Computed values

Compound	System	Theory	Remark	Isotropic hyperfine constant a(²⁹Si) [MHz]	Axial spin-dipolar term b of the ²⁹Si A-tensor (A∥ = a_iso + 2b) [MHz]
Si	Ta at an interstitial site, charge +2, spin 3/2, about Td symmetry, nucleus: Si with 4 Si at 2.35 to 2.44 Å and 1 Ta at 2.79 Å, 2.79 Å from the atom with the most spin, mean of 6 alike	DD-PBE0 on HSE06 geometries	sensitive to the k-mesh; the isotropic part lacks core polarization	-1.06	-4.50